Computed values

Task: estimate the HSE06 hybrid DFT result for the Mg_Sc–Va_O complex in C-type Sc₂O₃ (in its lowest form at each charge) (remark: the supercell may bias an open shell's anisotropy; its two charges lie on unlike sites or axes; not checked against measurements).
Answer: defect level E(+1/0) − Ev, hydrostatic strain with ΔV/V₀ = -1.5% 3.899 eV, defect level E(+1/0) − Ev, hydrostatic strain with ΔV/V₀ = +1.5% 3.939 eV, charge transition level ε(+1/0) relative to the VBM at -2% biaxial strain in the (001) plane, most favorable defect orientation 3.826 eV, charge transition level ε(+1/0) relative to the VBM at +2% biaxial strain in the (001) plane, most favorable defect orientation 3.866 eV, (+1/0) charge transition level above the VBM at -1% strain under uniaxial stress along [110], most favorable defect orientation 3.916 eV and (+1/0) charge transition level above the VBM at +1% strain under uniaxial stress along [110], most favorable defect orientation 3.921 eV

Q: What does HSE06 at r2SCAN's lattice give for the Ga_As–Si_As complex in cubic GaAs (charge -1, Cs symmetry) (remark: the structure may be metastable in r2SCAN)?
A: The average Si–Ga bond length (4 bonds of the defect Si, 64-site supercell, single k-point) is 2.404 Å.

Task: estimate the LAK on r2SCAN geometries result for a Ga atom (bonded to 4 O; 3.64 Å from the defect) at an O vacancy holding one H (charge -1; as H on metal; the missing O was bonded to 1 In and 2 Ga; nearest metals In at 1.7 Å, Ga at 1.9 Å, Ga at 1.9 Å, Ga at 3.2 Å and Ga at 3.6 Å) in amorphous indium gallium zinc oxide with an atomic ratio of In:Ga:Zn = 1:4:1 (remark: such values missed their lab check; a learned potential made the glass; metals trap two of the electrons, and in HSE06 such forms are almost never as stable as charge +1).
Answer: ⁷¹Ga NMR quadrupolar coupling parameter C_Q -18.1 MHz

Q: What does r2SCAN meta-GGA give for an In atom (bonded to 6 O; 3.87 Å from the defect) at an O vacancy with one H 3.6 Å away (charge -1; as H on metal; the missing O was bonded to 3 In and 1 Zn; the metals nearest to the vacant site are In at 1.7 Å, In at 2.0 Å, In at 2.3 Å, In at 3.5 Å and In at 3.9 Å) in amorphous indium gallium zinc oxide with an atomic ratio of In:Ga:Zn = 10:1:1 (remark: not checked against measurements; a learned potential made the glass; it may ionize in a larger cell; metals trap two of the electrons, and in HSE06 such forms are almost never as stable as charge +1; without the cell's charged background, about 0.2 eV higher per unit of positive charge; with the core hole its sign may differ)?
A: The initial-state In 1s core-level shift (CLS) from the mean In binding energy in the defect-free film is 0.09 eV and the change in the atom's initial-state In 1s binding energy on introducing the defect is 0.13 eV.

Q: What does r2SCAN meta-GGA give for Sb-site-doped AlSb (F-43m) with 5.4×10²⁰ Ge atoms per cm³ (3.12% of that sublattice) (periodic array of neutral dopants, at the undoped r2SCAN+rVV10 lattice, no spin-orbit coupling) (remark: not checked against measurements)?
A: The VBM shift upon doping, with host-core alignment is 0.074 eV, the remaining spectral weight at the top of the valence band is 99 %, the Ge character of the VBM is 3.4 %, the dopant-induced CB edge shift (host-core reference) is 0.045 eV, the unfolded spectral weight of the conduction band minimum is 100 % and the Ge character of the CBM is 0.6 %.

Task: estimate the ωB97X-D3(BJ) result for the vapor-phase conversion of MoH(O)₂Br and SiH₄ into MoH₂(O)₂ and SiH₃Br by exchange of ligands.
Answer: ΔrS(298 K, 1 bar) 6.5 J/(mol K) and zero-point energy correction to the reaction enthalpy 0.9 kJ mol⁻¹

Q: What does transition-state theory on RPBE with PBEsol's prefactor give for a single Bi adatom at a triangular-microfacet step edge (B step) on the (111) face of Rh (remark: the same calculation in r2SCAN+rVV10 missed its lab check on barriers)?
A: The step-down hop rate per path at 25 °C is 140 s⁻¹, the step-down hop rate per path at 100 °C is 14000 s⁻¹, the step-down hop rate per path at 250 °C is 2.6e+06 s⁻¹ and the step-down hop rate per path at 400 °C is 4.7e+07 s⁻¹.

Q: What does r2SCAN+rVV10 give for a free-standing Hf₀.₅Zr₀.₅O₂ slab (parent phase: monoclinic P21/c, orientation: (001), cation layers: 6) (Hf and Zr in alternate planes, 2×1 cell, bare, doped with 2 Sm for Hf and 1 O vacancy per 53 Å² cell, dopants in the second cation layer at the face with the lower vacuum level before doping) (remark: not checked against measurements; the k-mesh can miss a band edge; 4f levels left out)?
A: The IE at the face with the higher vacuum level in the undoped film is 8.14 eV, the surface ionization energy, face with the lower undoped-film vacuum level is 6.97 eV, the EA at the face with the higher vacuum level prior to doping is 4.31 eV, the electron affinity at the face with the lower vacuum level before doping is 3.14 eV and the theoretical band gap (counting any surface states) is 3.82 eV.

Q: What does r2SCAN+rVV10 give for a shorted capacitor of polar (Pca21) ZrO2 (001) between Mo(110) electrodes (8 cation planes thick, bcc Mo strained to fit the film, abrupt single-domain model, polarization counted from cubic fluorite, with 1 O added for each outermost cation at its top interface, polarized away from the top interface, planes counted from the interface that the polarization points away from) (remark: not checked against measurements)?
A: The plane-resolved DOS at E = EF in cation plane no. 1 is 0.026 per eV per cation, the plane-resolved DOS at E = EF in cation plane no. 2 is 0.0015 per eV per cation, the plane-resolved DOS at E = EF in cation plane no. 3 is 0.00011 per eV per cation, the plane-resolved DOS at E = EF in cation plane no. 4 is 1.1e-05 per eV per cation, the plane-resolved DOS at E = EF in cation plane no. 5 is 4.5e-05 per eV per cation and the plane-resolved DOS at E = EF in cation plane no. 6 is 0.00064 per eV per cation.

Q: What does rev-vdW-DF2 give for the CCCHCHCHCO/Ir(100) adsorption system?
A: The d(C_ads–Ir_surf), shortest is 1.97 Å, the d(O_ads–Ir_surf), shortest is 2.21 Å, the maximum C-C bond length within the adsorbate is 1.49 Å and the length of the C–O bond in the adsorbed state is 1.37 Å.

Q: What does rev-vdW-DF2 give for the decomposition of SiClI₂* into SiClI* and I* over Ni/Si-terminated NiSi(010) (lattice constants ordered b < a < c) (remark: this method missed its lab check; the barrier may be too low, as DFT didn't follow the whole path)?
A: The intrinsic activation energy of the surface step, from the adsorbed reactant is 0.05 eV.

Q: What does DFT-LDA give for a single layer of Al₂Te₃ adopting an α-In₂Se₃-type lattice (uniform polarization reversal at fixed lattice) (remark: not checked against measurements; the gap closes away from the polar form, so it's sensitive to the k-mesh)?
A: The polarization switching barrier is 65.07 meV per 5-atom cell.

Task: estimate the HSE06 hybrid DFT result for Nb on La's site in rhombohedral LaAlO3 [R-3c] (with the pure elements as reservoirs) (remark: a hybrid suits this metal reservoir poorly; not checked against measurements).
Answer: defect formation energy ΔHD,q (q = -2, EF = EV) 16.00 eV

Q: What does HSE06 hybrid DFT give for a Ge vacancy near the interface of GeO2 on Ge(001) (3.5 Å into the Ge from interface 1, at a site bonded to 4 Ge) (remark: one site in one model; one charge is only metastable; this method missed its lab check)?
A: The vertical CTL (-4 → -3) referenced to the Ge VBM is 0.94 eV, the energy gained by relaxing the defect in charge state -3 from the geometry of charge state -4 is 0.07 eV and the mass-weighted distortion ΔQ (-3/-4) is 2.7 amu^½ Å.

Q: What does HSE06 hybrid DFT give for Sb adatom on free-standing phosphorene (remark: a charge is only barely stable; such values missed their lab check)?
A: The (0/-) acceptor level above the valence band is 1.48 eV, the (0/-) acceptor level below the conduction band is 0.11 eV and the ε(0/-1) vs. vacuum is -3.97 eV.

Q: What does r2SCAN ΔSCF on HSE06 geometries give for an N atom (bonded to 3 Ga at 1.83 to 1.84 Å; 0.0 Å from the defect's centre; 1.0 Å into the GaN from the interface at the N face (000-1) of GaN) at an N dangling bond (backed by three Ga) (charge -1; 1.0 Å into the GaN from the interface at the N face (000-1) of GaN) in a stack of polar-oriented GaN with SiO₂ overlayers (remark: atoms' shifts narrowly missed their lab check; one small model of the interface)?
A: The N 1s binding energy shift with respect to the same atom without the defect is -2.62 eV.

Task: estimate the DD-RSH-CAM result for Pd_Al in Al₂SbAs [P4̄m2] (an ordered alloy) (remark: a charge may not be stable).
Answer: lower limit of the stable charge states -2 e

Task: estimate the r2SCAN meta-GGA result for an O atom (bonded to 1 In, 2 Ga and 1 Zn; 3.22 Å from the defect) at an O vacancy holding one H (charge +1; as H on metal; the missing O was bonded to 1 In and 2 Ga; nearest metals Ga at 1.7 Å, In at 2.7 Å, Ga at 2.9 Å, Ga at 3.0 Å and Zn at 3.1 Å) in amorphous indium gallium zinc oxide with an atomic ratio of In:Ga:Zn = 1:2:1 (remark: not checked against measurements; a learned potential made the glass; without the cell's charged background, about 0.2 eV higher per unit of positive charge; with the core hole its sign may differ).
Answer: initial-state O 1s core-level shift (CLS) from the mean O binding energy in the defect-free film 0.71 eV and change in the atom's initial-state O 1s binding energy on introducing the defect -0.09 eV

Q: What does ωB97M-V//r2SCAN+rVV10 give for HNMe2 adsorbed on α-cristobalite SiO2(101) with 4.9 NH2 per nm² (coverage 0.61 per nm², intact) (remark: not checked against measurements; the surface is metastable, as it has a lower form)?
A: The adsorbate binding energy Eb (more negative = stronger binding) is -0.54 eV.

Q: What does RPBE give for diffusion of Ti along the Σ9 (221)[11̄0] symmetric tilt grain boundary of fcc Al (remark: the same calculation in r2SCAN missed its lab check)?
A: The Q ∥ [11̄0] (incl. any defect formation) is 1.18 eV, the Q ∥ [114̄] (incl. any defect formation) is 1.37 eV, the activation energy in the easiest direction minus the bulk value is -0.88 eV and the activation energy in the easiest direction minus the bulk value, plus the segregation energy is -0.80 eV.

Task: estimate the HSE06 hybrid DFT result for interstitial Li near the interface of amorphous HfO2 on amorphous InGaZn4O7 (1.6 Å into the amorphous InGaZn4O7 from interface 2, bonded to 4 O + 1 Zn at charge +1) (remark: one site in one model).
Answer: spin-only total magnetic moment of the supercell, charge state +1 0.00 μ_B, nearest-neighbor distance of the Li atom, to O, charge state +1 1.829 Å and intrinsic atomic orbital (IAO) partial charge of Li in charge state +1 0.69 e

Q: What does r2SCAN meta-GGA give for an O atom (bonded to 1 In and 2 Ga; 3.52 Å from the defect) at interstitial H (charge +1; as a hydroxyl; nearest metals Ga at 2.5 Å, In at 2.6 Å, Ga at 2.6 Å, In at 2.7 Å and In at 2.9 Å) in indium gallium oxide (amorphous, 1 In per 2 Ga) (remark: not checked against measurements; a learned potential made the glass; without the cell's charged background, about 0.2 eV higher per unit of positive charge; with the core hole its sign may differ)?
A: The initial-state O 1s core-level shift (CLS) from the mean O binding energy in the defect-free film is -0.16 eV and the change in the atom's initial-state O 1s binding energy on introducing the defect is 0.06 eV.

Q: What does r2SCAN+rVV10//rev-vdW-DF2 give for the reaction MoO2(acac)2* → MoO2(CH3C(O)CHC(CH2)O)(acac)* + H* on Mo(321) precovered with 5.4 CH3 per nm² (1.67 nm² cell, acac: acetylacetonate) (remark: the same calculation in rev-vdW-DF2 missed its lab check on clean surfaces' barriers; a stray imaginary mode, so a lower structure may lie near; the layer rearranges into a higher form than its reference, and a lower one may exist; the search may have missed a lower arrangement of the layer; the clean surface was searched harder than the layer; it binds differently on the clean surface)?
A: The difference in gas-referenced transition-state energy between the covered and clean surfaces (covered − clean) is 2.69 eV.

Q: What does PBE0-D3(BJ)//ωB97X-D3(BJ) give for the gas-phase ion-pair formation e⁻ + MgCp(OSiMe3) → Mg(OSiMe3)⁺ (rearranged) + Cp⁻ + e⁻ (remark: not checked against measurements)?
A: The thermochemical threshold at 0 K is 8.77 eV.

Task: estimate the PBEsol ΔSCF on r2SCAN+rVV10 geometries result for an Al atom (in C2H6Al; bonded to 2 C, and to 3 Pd of the surface) of the adsorbed product of the step AlMe3 → AlMe2* + Me* on clean Pd(111) (coverage 0.95 per nm²) (remark: not checked against measurements; the product may have lower forms).
Answer: core-level Al 2p3/2 binding-energy shift (relative to Al bonded to 3 C in gaseous AlMe3, after adding the adsorbate-free surface's work function) -1.34 eV

Q: What does r2SCAN meta-GGA give for an O atom (bonded to 2 In, 1 Ga and 1 Zn; 3.22 Å from the defect) at interstitial H (charge -1; as H on metal; nearest metals In at 1.8 Å, In at 2.2 Å, Zn at 2.8 Å, In at 3.2 Å and Ga at 3.4 Å) in amorphous indium gallium zinc oxide with an atomic ratio of In:Ga:Zn = 3:2:1 (remark: not checked against measurements; a learned potential made the glass; usually not the lowest form at this charge; without the cell's charged background, about 0.2 eV higher per unit of positive charge; with the core hole its sign may differ)?
A: The initial-state O 1s core-level shift (CLS) from the mean O binding energy in the defect-free film is 0.20 eV and the change in the atom's initial-state O 1s binding energy on introducing the defect is -0.13 eV.

Q: What does r2SCAN meta-GGA give for S diffusion along the (10-13)[1-210] symmetric tilt grain boundary in hcp Ru (remark: this method missed its lab check)?
A: The E_seg relative to the most stable bulk Ru site (negative = bound) is -1.38 eV.

Q: What does r2SCAN+rVV10 give for SnS2 [P-3m1] (1T polytype, in tension along [10-10], other stresses relaxed) (remark: past the first instability in r2SCAN+rVV10)?
A: The volume strain εV in tension at ε = 15% is 6.2 %, the volume strain εV in tension at ε = 17.5% is 7.1 %, the volume strain εV in tension at ε = 18.8% is 7.6 % and the volume strain εV in tension at ε = 20% is 8.6 %.

Q: What does r2SCAN+rVV10 give for the reaction ZrBr3* + F* + HBr(g) → ZrBr4* + HF(g) at a top Zr atom (originally bonded to 6 F) on amorphous-phase ZrF₄ (1.39 nm² cell) (remark: not checked against measurements; a state may be metastable; one site of one small amorphous model)?
A: The ligand uptake energy (negative = exothermic) is 0.73 eV.

Q: What does ωB97M-V/SMD//B3LYP-D4 give for Si–O bond scission in Si(OSiH₃)₂(CH₃)–OSiH₃ (low-k SiCOH cluster model) by HF together with H₃O⁺ in water (3 further explicit waters, etchant at 1 mol/L, its parts already together, a second alternative to the lowest path found, associative path) (remark: this method missed its lab check)?
A: The Gibbs energy of activation at 25 °C taken as the largest increase from the reactants or any preceding minimum is 85.9 kJ mol⁻¹.

Task: estimate the rev-vdW-DF2//r2SCAN+rVV10 result for the reaction Sn(OCH3)3* + F* + CH3OH(g) → Sn(OCH3)4* + HF(g) at a top Sn atom (originally bonded to 5 O and 1 F) on fluorinated rutile SnO2(110), with 9.3 F per nm² (1.29 nm² cell) (remark: not checked against measurements; a state may be metastable; sensitive to the slab's thickness).
Answer: ligand uptake energy (negative = exothermic) 0.16 eV

Task: estimate the HSE06 on r2SCAN geometries result for an O atom (bonded to 4 In; 2.97 Å from the defect) at an O vacancy holding one H (charge +1; as H on metal; the missing O was bonded to 2 In and 2 Zn; nearest metals Zn at 1.9 Å, Zn at 2.0 Å, In at 2.2 Å, In at 2.4 Å and Ga at 3.3 Å) in amorphous indium gallium zinc oxide with an atomic ratio of In:Ga:Zn = 5:1:3 (remark: such values missed their lab check; a learned potential made the glass).
Answer: electric quadrupole coupling constant C_Q of the O-17 nucleus 2.82 MHz